Calculations on the formation of SiHCl* and H* from adsorbed SiH2Cl on (010)-oriented ScSi with Sc/Si surface termination (Miller indices for c < a < b) with rev-vdW-DF2 (remark: this method missed its lab check; no saddle, as the path falls straight to the products; the top lies below the separated reactants or products) yield a forward barrier on the proposed reaction coordinate, measured from the adsorbed reactant of 0.09 eV.
With ωB97M-V//r2SCAN+rVV10 with a CCSD(T) cluster correction, we obtain for the etch step (*O)3SiF + HF(g) + H2O(g) → (*O)2SiF2 + *OH + H2O(g) (HF breaking the Si-O back bond, with H2O as the proton's relay) on amorphous SiO2 with an OH coverage of 4.1 nm⁻² (one Si at the site coordinated before the step to F at 1.59 Å and O at 1.60, 1.62 and 1.63 Å, 1.45 nm² simulation cell) (remark: not checked against measurements; a better way to the gas may need less; one patch of a glass that a learned potential made; one site of one small amorphous model; the reference surface relaxed to a lower form; the surface is metastable, as it has a lower form) a reaction energy of the product desorption step of 0.57 eV.
With RPBE + transition-state theory with r2SCAN vibrations, we obtain for Pd_Si-V_Si pair in PdSi (palladium monosilicide) (Pnma, no. 62) (remark: the same calculation in r2SCAN missed its lab check on diffusion in compounds; a lower path may exist) a log10(D_defect,c / cm² s⁻¹) at 300 °C of -10.4.
With r2SCAN+rVV10, we obtain for the etch step (*Si)3SiCl + H2O(g) + H2O(g) → (*Si)3Si(OH) + HCl(g) + H2O(g) (H2O replacing Cl, with a second H2O as the proton's relay) on Si(111):Cl with one Cl per top Si (surface area of 1.15 nm² per cell) a ΔZPE of activation from the adsorbed state of 0.03 eV, a ZPE correction to ETS (referenced to separated reactants) of 0.16 eV, a zero-point-energy correction to the reactant co-adsorption energy before reaction of 0.13 eV and a zero-point vibrational energy correction to the overall reaction energy, separated reactants to separated products of -0.07 eV.
With DFT-r2SCAN, we obtain for an In atom (bonded to 5 O and 1 H; to 6 O without the defect; 1.83 Å from the defect) at interstitial H (charge -1; as H on metal; nearest metals Zn at 1.6 Å, In at 1.8 Å, Zn at 3.0 Å, Ga at 3.2 Å and In at 3.3 Å) in InGaZnO4 quenched into the amorphous state at 270 K ps⁻¹ (remark: not checked against measurements; a learned potential made the glass; usually not the lowest form at this charge; includes a lasting rearrangement of the glass; without the cell's charged background, about 0.2 eV higher per unit of positive charge; with the core hole its sign may differ) an initial-state contribution to the In 1s binding energy shift from the average over In atoms in the defect-free film of 0.06 eV and an In 1s binding energy shift in the initial-state approximation, relative to the same atom without the defect of 0.17 eV.
Calculations on the band of the symmetric N-H stretch of weakly hydrogen-bonded NH2 bonded to Al and Hf (one mode per cell) at the reacting site after the step N-H* + Hf(NMe2)4 → N-Hf(NMe2)3* + HNMe2 on AlN(10-10), with one NH2 on each top Al and one H on each top N (0.9 nm² cell) with r2SCAN+rVV10 (remark: the product may have lower forms) yield an average length of the bonds undergoing the stretching vibration of 1.021 Å and a d(H···N) of 2.26 Å.
Calculations on substitutional Ru on Si sites at the (011) twin boundary of C54-TiSi2 (1.13 nm² of boundary area per solute atom, cell axes in order of increasing length a, b, c) with DFT-r2SCAN (remark: not checked against measurements; the fracture surfaces are metastable) yield an effect of solute on work of separation, per solute atom, Rice-Wang (positive = cohesion-enhancing, negative = embrittling), ground-state solute site on either fracture surface of -0.75 eV, a work of separation with solute minus that without, per area (solute at the most stable site of either fracture surface) of -0.11 J/m² and a surface segregation energy from a substitutional site in bulk TiSi2, solute at its most stable site on either fracture surface (negative if bound) of -1.37 eV.
Calculations on near-interfacial V_O defect containing 2 added H atoms, a-Al2O3 on a-InGaZnO4 (5.1 angstroms inside the Al2O3 (amorphous) from interface 2) with TASK (remark: one site in one model; the passivant doesn't stay bonded at the defect; includes a wider rearrangement of the stack; an unsure charge correction; the same calculation in HSE06 missed its lab check) yield an ε(+4/+2) − E_VBM, a-InGaZnO4 of 1.81 eV.
Calculations on aqueous-phase Si-N cleavage by HF + AcOH in Si(NH2)3-N(SiH3)2 (SiN cluster model) (3 additional explicit water molecules, 1 M preassociated etchant, associative pathway) with ωB97M-V/SMD//B3LYP-D4 (remark: this method missed its lab check) yield a Gibbs free energy of the reactant complex relative to the separated reactants at 25 °C of -5.8 kJ/mol, a ΔG of TS1 for Si-F bond formation at 25 °C with respect to the separate reactants of 3.9 kJ/mol, a relative free energy ΔG of the adduct IM1 at 25 °C (separated reactants taken as zero) of -47.0 kJ/mol, a second-intermediate free energy referenced to the free reactants (adduct, 25 °C) of -62.4 kJ/mol, a G_rel of the 3rd TS (Si-O bond-forming step, T = 25 °C, zero at separated reactants) of -37.4 kJ/mol and a ΔG(separated reactants → adduct IM3) at 25 °C of -52.7 kJ/mol.
Calculations on interstitial H in amorphous In-Ga-Zn oxide (In:Ga:Zn = 2:3:1) (charge +1, as a hydroxyl whose O is bonded to In at 2.09 Å, Ga at 2.15 Å, In at 2.29 Å, with the next O 1.95 Å from H) with DFT-r2SCAN (remark: a learned potential made the glass; this method's wavenumbers just missed their lab check) yield an O-H stretching frequency in the harmonic approximation of 3471 cm^-1, an O–H bond distance of 0.978 Å and a Bader charge of H of 0.62 e.
Calculations on CH3CH(CH2)CH3 transfer from Al(CH3CH(CH2)CH3)3I* to the Al-terminated Al3Ta(110) surface to give Al(CH3CH(CH2)CH3)2I* and CH3CH(CH2)CH3* with r2SCAN+rVV10//rev-vdW-DF2 (remark: this method puts whole depositions too far uphill) yield a reaction energy with each species adsorbed separately of -0.49 eV.
With PBE0-D3(BJ) on r2SCAN+rVV10 geometries, we obtain for the reaction Si-C + NH3 → Si-NH2 + H-C of one molecule with one Si-C bond in non-crystalline SiCN hydrogenated to 21 at.% H (cell formula Si46N32C26H28) (r(Si–C) = 1.96 Å, one bond selected for low ETS, attacked Si CN = 1 (H) + 3 (C), leaving C CN = 4 (Si), θ(Si–C–Si) = 87°/99°/117° to this bond) (remark: barely checked against measurements; the glass is a bond-switching model; other bonds change too; this glass's gap and easiest reactions may be those of defects; probably about 0.2 eV too low, to judge by coupled cluster on molecules; the highest of 2 saddles) a relative TS energy ΔETS (w.r.t. the gas-phase reactant and guest-free glass) of 0.19 eV and a transition-state energy above the molecule's lowest state beside the bond of 0.54 eV.
With optB88-vdW//rev-vdW-DF2, we obtain for the reaction Ir(C2H4)2(acac)* + O* → Ir(CH3C(O)CC(CH3)O)(C2H4)2* + OH* on Ir(211) (acac: acetylacetonate) (remark: this method puts whole depositions too far uphill) a reaction energy with each species adsorbed separately of -1.23 eV.
Calculations on the gas-phase reaction ZrCp2H2 → ZrCp2H + H with PBE0-D3(BJ) yield an interatomic distance from zirconium to the hydrogen atom of the leaving ligand in the reactant of 1.861 Å, a total Mayer-Wiberg bond order to the leaving ligand of 0.81, a relaxed force constant of the cleaved bond, before cleavage of 147 N/m, a sum of Bader atomic charges over the leaving ligand in the reactant of -0.52 e and a bond snapping energy (electronic, unrelaxed fragments) of 301 kJ/mol.
Calculations on a vacancy of Ge next to a vacancy of Si in zinc-blende SiGe (F-43m) (an ordered alloy, charge -2, spin 1, about Cs symmetry, nucleus: Si with 3 Ge at 2.47 to 2.62 Å and 2 Si at 2.77 to 2.79 Å, 4.33 Å from the atom with the most spin) with DD-PBE0 on HSE06 geometries (remark: rough, as it's sensitive to the k-mesh; the isotropic part lacks core polarization) yield an A_iso(²⁹Si) of -57.2 MHz and a ²⁹Si dipolar hyperfine coupling T (A∥ = a_iso + 2T) of -0.44 MHz.
With PBE0-D3(BJ), we obtain for the gas-phase reaction PH2(SH) → PH + H2S (remark: not checked against measurements; the products need a change of spin) a ΔH‡ (298 K), one step of 237.2 kJ/mol and a one-step activation entropy at 298 K and 1 bar of 6 J/(mol K).